Computed values

r2SCAN meta-GGA run on CsMnIrH6 (P21/c) finished: ρ_calc = 4.94 g cm⁻³, E_hull (compound itself excluded from the hull) = -74 meV per atom, E_coh = 3.13 eV per atom
r2SCAN meta-GGA run on lithium thorium neptunium oxide LiThNpO6 (No. 60) finished: ρ_calc = 8.13 g cm⁻³, E_hull (compound itself excluded from the hull) = 148 meV per atom, E_coh = 6.21 eV per atom
DFT (PBEsol) run on intermetallic SrGaSn5 (No. 8) finished: net spin moment = 0.00 μB per atom
r2SCAN meta-GGA run on intermetallic FeGa(201) surface (No. 123) finished: E_surf = 1.40 J m-2